According to HSE06 on r²SCAN+rVV10 geometries, 2L ZrSe₂ with antiparallel AbC-AcB stacking order (layers pressed together at 2 GPa, registry given from bottom to top, anions as capital letters) (remark: not checked against measurements) has an avg. ESP at upper-layer atoms minus avg. ESP at lower-layer atoms of 55.4 mV.
At the HSE06 on r²SCAN+rVV10 geometries level, 2L PtSe₂ with antiparallel AbC-AcB stacking order (layers pressed together at 1 GPa, registry given from bottom to top, anions as capital letters) (remark: not checked against measurements) shows an avg. ESP at upper-layer atoms minus avg. ESP at lower-layer atoms of 95.1 mV.
At the HSE06 on r²SCAN+rVV10 geometries level, an α-In₂Se₃ homobilayer in the AcBbA BcCaB configuration with both tetrahedrally coordinated sides at the interface (layers pressed together at 4 GPa, registry given from bottom to top, anions as capital letters) (remark: not checked against measurements; a layer's own planes slip at some shifts, so it may keep its form only by symmetry) shows an avg. ESP at upper-layer atoms minus avg. ESP at lower-layer atoms of 1.4 mV.
According to HSE06 on r²SCAN+rVV10 geometries, 2L BN (parallel, Ab/Bc) (biaxial strain ε = +1%, site order: bottom to top, uppercase = anion) (remark: not checked against measurements) has an avg. ESP at upper-layer atoms minus avg. ESP at lower-layer atoms of 112.0 mV.
At the rev-vdW-DF2 with spin-orbit coupling level, a vdW bilayer of InSe with zero twist angle and AbbA BccB stacking (stacking sequence read from the bottom up, capital letters denote anions) (remark: not checked against measurements) shows an avg. ESP at upper-layer atoms minus avg. ESP at lower-layer atoms of -10.0 mV.
According to HSE06 on r²SCAN+rVV10 geometries, a bilayer of α-In2Se3-type In2S3 (fourfold side up) on α-In2Se3-type In2S3 (fourfold side down) in AbBcA BaCcB stacking (sites lettered from the bottom, anions in capitals) (remark: not checked against measurements; a layer's own planes slip at some shifts, so it may keep its form only by symmetry) has an avg. ESP at upper-layer atoms minus avg. ESP at lower-layer atoms of -10.1 mV.
According to HSE06 on r²SCAN+rVV10 geometries, 2L HfS₂ with antiparallel AbC-AcB stacking order (stacking sequence read from the bottom up, capital letters denote anions) (remark: not checked against measurements) has an avg. ESP at upper-layer atoms minus avg. ESP at lower-layer atoms of 18.2 mV.
At the rev-vdW-DF2 with spin-orbit coupling level, 2L SnS₂ with antiparallel AbC-AcB stacking order (layers pressed together at 4 GPa, registry given from bottom to top, anions as capital letters) (remark: not checked against measurements) shows an avg. ESP at upper-layer atoms minus avg. ESP at lower-layer atoms of 61.3 mV.
According to rev-vdW-DF2 with spin-orbit coupling, 2L HfSe₂ with antiparallel AbC-AcB stacking order (stacking sequence read from the bottom up, capital letters denote anions) (remark: not checked against measurements) has an avg. ESP at upper-layer atoms minus avg. ESP at lower-layer atoms of 67.9 mV.